the surface reaction SiH₂Cl₂_ad → SiH₂Cl_ad + Cl_ad on Si-terminated WSi₂(112) (tetragonal phase) in the presence of 18.5 coadsorbed W per nm² (surface cell area 1.24 nm²) was studied in harmonic transition-state theory on optB88-vdW//rev-vdW-DF2 (remark: the same calculation in rev-vdW-DF2 missed its lab check on clean surfaces' barriers; the layer is metastable; only an estimate, as no saddle converged; further bonds break past the saddle), where its common logarithm of the reaction probability per molecule striking the surface from the gas at 300 °C equals 0.0. InP in #186 (wurtzite, uniaxial tension along [0001], all other stress components relaxed) was studied in RPBE, where its true tensile stress σ at ε = 15% equals 9.28 GPa, its true tensile stress σ at ε = 16.2% equals 9.10 GPa and its true tensile stress σ at ε = 17.5% equals 8.73 GPa. Interstitial Ta (Taᵢ) in α-Al₂O₃ (charge +2, spin 1/2, about Ci symmetry, nucleus: Al with 6 O at 1.80 to 2.01 Å, 2.9 Å from the atom with the most spin, mean of 2 alike) was studied in PBEsol on HSE06 geometries (remark: this charge is never the stable one), where its N↑ − N↓ in the atom's Voronoi cell equals 0.008 electrons. Within r2SCAN+rVV10, a surface Ti atom (bonded to 5 O, and to F of the adsorbate; 1.6 Å below the adsorbate-free surface's top heavy atom; one of 3 alike) beside intact adsorbed HfF4 on hydroxylated anatase TiO₂(001) surface (4.7 terminal OH/nm²) (adsorbate coverage of 0.78 per nm²) (remark: the real surface's full reconstruction is left out) is found to have a shortest Ti-O bond distance of 1.86 angstrom, a maximum Ti–O bond length of 1.99 angstrom and an interatomic distance of the Ti-F bond (substrate to adsorbate) of 2.07 angstrom. A Ga atom (bonded to 5 O; 3.69 Å from the defect) at an O vacancy holding one H (charge +1; as H on metal; the missing O was bonded to 3 Ga; nearest metals Ga at 1.9 Å, Ga at 2.0 Å, Ga at 2.3 Å, Ga at 3.4 Å and Ga at 3.4 Å) in amorphous Ga-Zn oxide (Ga:Zn = 5:1) was studied in LAK on r2SCAN geometries (remark: such values missed their lab check; a learned potential made the glass), where its ⁷¹Ga quadrupole coupling constant (C_Q) equals 16.0 MHz. Within rev-vdW-DF2, the band of the bend of OH bonded to Sn (mixed with the bend of OH bonded to Si; one mode per cell) at the reacting site after the step Sn-O-H* + HfCl4 → Sn-O-HfCl3* + HCl (earlier: SnCl4 binds at O-H and loses Cl as HCl, then H2O replaces the grafted group's Cl with OH, releasing HCl (three times)) on α-cristobalite SiO₂(101) with a single-silanol density of 4.9 nm⁻² (cell area 1.6 nm²) (remark: such values missed their lab check in r2SCAN+rVV10; the product may have lower forms) is found to have a harmonic frequency of 866 cm^-1. Within r2SCAN+rVV10//rev-vdW-DF2, solid Ti(C12H23P)2Cl4 (C12H23P has SMILES C1CCC(PC2CCCCC2)CC1) (molecular crystal, space group P21/c, 2 formula units per primitive cell) (remark: the same calculation in rev-vdW-DF2 missed its lab check on differences between like compounds) is found to have a heat of sublimation at 298 K of 208.4 kJ mol⁻¹. A Ga atom (bonded to 4 O at 1.83 to 1.91 Å) in amorphous In-Ga-Zn-O (In:Ga:Zn = 2:1:3) (melt-quench model no. 3, without defects) was studied in HSE06 on r2SCAN geometries (remark: such values missed their lab check; a learned potential made the glass), where its ⁷¹Ga quadrupole coupling constant (C_Q) equals 11.9 MHz. Within DFT-r2SCAN, an O atom (bonded to 2 In and 1 Ga; 2.81 Å from the defect) at an O vacancy holding two H (charge 0; as two H on metals; the missing O was bonded to 2 In and 2 Ga; nearest metals In at 1.9 Å, Ga at 2.1 Å, In at 2.1 Å, Ga at 2.9 Å and Ga at 3.4 Å) in amorphous InGaO_x (In/Ga = 2/1) (remark: not checked against measurements; a learned potential made the glass; includes a lasting rearrangement of the glass; with the core hole its sign may differ) is found to have an initial-state ΔBE(O 1s) vs. the O mean in the defect-free film of -0.24 eV and an initial-state O 1s core-level binding energy shift relative to the same atom in the defect-free structure of -0.04 eV. An O atom (neighbours Zn at 1.94 Å (which has 4 O), Zn at 1.98 Å (4 O), In at 2.04 Å (5 O); 3.44 Å from the defect) at interstitial H (charge -1; as H on metal; nearest metals Zn at 1.7 Å, In at 1.9 Å, Zn at 2.8 Å, Zn at 3.0 Å and Zn at 3.4 Å) in amorphous InZnO_x (In/Zn = 2/1) was studied in LAK ΔSCF on r2SCAN geometries (remark: not checked against measurements; a learned potential made the glass; usually not the lowest form at this charge; includes a lasting rearrangement of the glass; without the cell's charged background, about 0.2 eV higher per unit of positive charge), where its core-electron binding energy shift ΔCEBE of O 1s from the O mean in the defect-free film equals -0.10 eV. A Ga atom (in CH3Ga; bonded to C, and to 4 O of the surface) of the adsorbed product of the step O-H* + O-GaMe2* → (O)2GaMe* + CH4 (earlier: GaMe3 binds at O-H and loses Me as CH4) on hydroxylated β-Ga2O3(010), with 5.8 terminal OH and 5.8 bridging OH per nm² (coverage 0.73 per nm²) was studied in PBEsol ΔSCF on r2SCAN+rVV10 geometries (remark: its lab check passed, but had no case like this; its calibration, in a metal, may not carry over; the product may have lower forms), where its Ga 2p3/2 binding energy (referenced to the vacuum level of the adsorbate-free surface, calibrated to one measured line) equals 1121.94 eV. Within DFT-r2SCAN, an O vacancy near the interface of amorphous ZrO2 on amorphous Al2O3 (1.9 Å into the amorphous Al2O3 from interface 1, at a site bonded to 3 Al, Fermi level at the VBM of amorphous ZrO2, against O2 molecules) (remark: one site in one model; not converged with the cell's size; a lower structure may be missing; not checked against measurements) is found to have an E_form(q = +2) of -0.91 eV.